{"formula": "(0001) face of beta-Si₃N₄ carrying 6.0 NH₂ sites and 6.0 NH sites per nm²", "case": "band of the antisymmetric N-H stretch of hydrogen-bonded NH2 bonded to Si (one mode per cell) at the reacting site before the step N-MoF5* + N2H4 → N-MoF4(NHNH2)* + HF (earlier: MoF6 binds at N-H and loses F as HF; one surface proton had also moved), 1.5 nm² surface cell", "xc": "r²SCAN+rVV10", "hydrogen-bond length from H to F or N [Å]": 2.36}